DFT results

1. Rh(111) (clean surface), surface Rh atom (bonded to H and 9 Rh; level with the adsorbate-free surface's top heavy atom; one of 2 alike) beside reacted SiH2 (split into SiH (on Rh) and H (on Rh)), adsorption density 1.01 nm⁻²: RPBE ΔSCF on r2SCAN+rVV10 geometries (remark: its lab check passed, but had no case like this; other products may be lower) core-level Rh 3d5/2 binding energy (from the Fermi level, calibrated to one measured line) 306.80 eV, core-level Rh 3d5/2 binding-energy shift (relative to the substrate's own line) -0.42 eV